Simulation summary

Within r2SCAN meta-GGA, La2FeNiSi2 (Pccm, No. 49) is found to have a volume of 20 Å³/atom.
Y2NiSiO6 (I-42d, No. 122) was studied in r²SCAN+U, where its volume equals 12 Å³/atom.
Cs3TmSb2 (Ibam) was studied in r2SCAN meta-GGA, where its formation energy equals -0.8 eV/atom.
CaIrO3F (P2_1/c, No. 14) was studied in r2SCAN meta-GGA, where its formation energy equals -2.0 eV/atom.
Zr2TaNb2Mn6Fe2Al2 (I-4) was studied in r2SCAN meta-GGA, where its largest atomic moment equals 3.11 μB, its magnetisation equals 0.00 T, its size of the spin polarisation at Fermi level equals 0.00 % and its lead of parallel spins over the best other order equals -65 meV per magnetic atom.
Within r2SCAN meta-GGA, SnGe (F-43m, No. 216) is found to have a net magnetic moment of 0.0 μB/atom.
Within r²SCAN+U, LiCoAsO4 (Pnma, No. 62) is found to have a density of 4.45 g/cm³ and an energy above competing phases of 6 meV/atom.
Within r²SCAN+rVV10, HfSbPS6 (P2_1, No. 4) is found to have a density of 3.65 g/cm³, an energy above competing phases of 32 meV/atom and a cohesive energy of 4.28 eV/atom.
Within r2SCAN meta-GGA, Co2Ni (Fd-3m, No. 227) is found to have a net magnetic moment of 1.5 μB/atom.
pyrite-type IrO2 was studied in r2SCAN meta-GGA, where its density equals 12.78 g/cm³, its energy above competing phases equals 82 meV/atom, its cohesive energy equals 5.14 eV/atom and its states at Fermi level equals 0.48 per eV per atom. When IrO2 (tetragonal, P42/mnm) is measured, the density is 11.7 g/cm³ (298 K) and the cohesive energy is 4.6736 eV per atom (0 K).
CoGaNbS4 (P-4m2, No. 115) was studied in r²SCAN+rVV10 (remark: the magnetic order is undecided), where its largest atomic moment equals 0.70 μB, its magnetisation equals 0.04 T, its size of the spin polarisation at Fermi level equals 65 % and its lead of parallel spins over the best other order equals 0.0 meV per magnetic atom.
Within DFT (PBEsol), NbMn2C2 (P-3, No. 147) is found to have a net magnetic moment of 0.2 μB/atom.
Pd2C (C2/m) was studied in r2SCAN meta-GGA, where its net magnetic moment equals 0.0 μB/atom.
Within r2SCAN meta-GGA, the (001) MoMn surface (Cmme, No. 67) is found to have a work function of 4.5 eV.
Within r²SCAN+U, Al2Ti3O5 (Pmma, No. 51) is found to have a formation energy of -2.6 eV/atom.
Within r2SCAN meta-GGA, Ba2LaTi3H3O6 (P4/mmm, No. 123) is found to have a shear modulus of 72 GPa and a Young's modulus of 183 GPa.
BrF (Cmc21) was studied in HSE06 hybrid DFT, where its theoretical least direct gap equals 2.70 eV.
Within r2SCAN meta-GGA, FeTa3N6 (Pnma, No. 62) is found to have a volume of 12 Å³/atom.
BeCN2 (Cc, No. 9) was studied in r2SCAN meta-GGA, where its volume equals 7 Å³/atom.
LiCaCuS2 (P3m1) was studied in r2SCAN meta-GGA, where its volume equals 18 Å³/atom.
La3Th4Ga3 (P4/mbm, No. 127) was studied in r2SCAN meta-GGA, where its volume equals 30 Å³/atom.
SiSb4 (P-3m1) was studied in r²SCAN+rVV10, where its volume equals 29 Å³/atom.
Within HSE06 hybrid DFT, t-ZrO2 is found to have a theoretical band gap of 5.7 eV. When ZrO2 (P42/nmc) is measured, the band gap is 5.8 eV (tetragonal).
Within r²SCAN+rVV10, Sn2SiO4 (P-4m2) is found to have a volume of 18 Å³/atom.